Calculations on phosphorus replacing nickel at a Σ5 (310)[001] symmetrical tilt boundary in CsCl-structured NiAl (solute coverage of 1.29 nm⁻²) with DFT-r2SCAN (remark: not checked against measurements) yield a segregation energy at the most favourable site relative to the corresponding bulk NiAl site, negative if bound of -2.16 eV.